Calculated properties

| crystal | space group | case | functional | remark | result |
|---|---|---|---|---|---|
| RuSeTe | P213 | - | GGA-PBEsol | - | volume 19.4 Å³ per atom |
| YCu3O4 | Pm-3n | F substituting for O, 1 in 16 | r²SCAN | - | substitution energy -0.55 eV |
| Pt-Ir-Al compound Pt₃Ir₂Al | Cmmm | - | r2SCAN+rVV10 | - | density of states within about 0.4 eV of the Fermi level 0.967 states/eV per atom |
| Zn6S5Te | C2 | neutral S vacancy (site 3 of 3), 36-atom cell | HSE | - | calculated widest gap near the Fermi level 2.774 eV; calculated gap between filled and empty levels 2.774 eV |
| Sr-Pd-Au-Ga compound Sr₂Pd₃Au₃Ga₂ | C2/m | - | SCAN | - | calculated band gap 0.00 eV |
| ordered Zr₀.₅Ti₀.₅Te₂ | C2/m | 2D sheet, 2-layer stack | vdW-DF3-opt2 | - | density of states within about 0.2 eV of the Fermi level 0.343 states/eV per atom |
| Heusler TiCu₂Al | - | - | OFR2 | doubtful: it includes the strain energy of another functional's geometry | energy of formation -0.32 eV per atom |
| Ti2PtNiCu2Al2 | P-4m2 | W substituting for Ti, 1 in 8 | r²SCAN | - | substitution energy 2.10 eV |
| Co2PtNi2 | C2/m | (001) surface, 4.0 Å film | HSEsol | doubtful: the run may have ended in a false, metastable or unconverged electronic or spin state | density of states within about 0.2 eV of the Fermi level 0.356 states/eV per atom; spin polarisation near the Fermi level -29.78 %; largest spin moment on one atom 2.138 μB |
| Cu3Nb2O8 | P-1 | Ru substituting for Cu (site 1 of 2), 1 in 6 | r²SCAN | not the ground state | net spin moment of the cell 5 μB; largest spin moment on one atom 1.100 μB |
| Pd-Ni-Au-Sn compound Pd₆NiAu₂Sn₆ | P3m1 | Ga-for-Sn substitution (site 4 of 6), substitution level 1/18 | GGA-PBEsol | - | density of states within about 0.4 eV of the Fermi level 0.407 states/eV per atom |
| rock-salt strontium sulfide(0 0 1) slab | Fm-3m | 14.9 Å thick | AM05 | doubtful: it includes the strain energy of another functional's geometry | surface energy 0.43 J/m² |
| Ac2ZnMnO6 | C2/m | neutral Mn-on-Ac antisite, 30-atom cell, from the pure elements | HSE | doubtful: it includes the strain energy of another functional's geometry | defect formation energy 6.12 eV |
| Y-Co-Al compound YCo₄Al | P-6m2 | Rh-for-Co substitution (6-fold site), substitution level 1/24 | r²SCAN | - | density of states within about 0.4 eV of the Fermi level 0.766 states/eV per atom; spin polarisation near the Fermi level -48.56 %; net spin moment of the cell 32.41 μB; largest spin moment on one atom 1.814 μB |
| Zn3PbS4 | Pm-3m | - | SevenNet-l3i5 (machine-learned potential) | - | shear modulus (Hill average) 30.93 GPa; Young's modulus (Hill average) 81.54 GPa; highest zone-centre vibration of the computed cell 267.9 cm⁻¹; Poisson's ratio (Hill average) 0.318; longitudinal speed of sound in a polycrystal 4.537 km/s; transverse speed of sound in a polycrystal 2.343 km/s |
| Fe-Ir-Rh compound FeIr₂Rh | - | thin film exposing the (100) face, thickness ≈ 8 Å, indexed as {110} in the underlying tetragonal cell | GGA-PBEsol | - | work function 5.18 eV |
| Mn-Fe-Ni compound MnFe₃Ni₂ | C2/m | (0 0 1) facet, 10.4 Å thick | GGA-PBEsol | doubtful | calculated band gap 0.00 eV |
| RbK3Na2As2 | P3m1 | (11-20) surface, 10.6 Å film | PET-OMat-S (machine-learned potential) | - | surface energy 0.25 J/m² |
| titanium tantalum niobium carbide TiTa₂NbC₄ | P4mm | (1 1 0) facet, 6.6 Å thick | HSE | doubtful: it includes the strain energy of another functional's geometry | surface energy 1.64 J/m² |
| manganese zinc oxide MnZn₂O₃ | Cc | neutral vacant Zn site (site 2 of 2), supercell of 36 atoms | r2SCAN+rVV10 | - | net spin moment of the cell 2 μB; largest spin moment on one atom 4.126 μB |
| Ir2Ni | Immm | (001) surface, 11.7 Å film | GGA-PBEsol | - | density of states within about 0.2 eV of the Fermi level 1.498 states/eV per atom |
| Lu-Zn-Sn compound LuZnSn₂ | P4/nmm | (1 0 0) facet, 8.5 Å thick | r²SCAN | - | work function 4.01 eV |
| wurtzite InN | P63mc | Mn substituting for In, 1 in 18 | HSE | doubtful: the moment doesn't fit the electron count, so bands are partly filled on this k-mesh | net spin moment of the cell 3.75 μB; largest spin moment on one atom 3.598 μB |
| RbScFeCl6 | P312 | - | HSE | doubtful | calculated widest gap near the Fermi level 3.727 eV |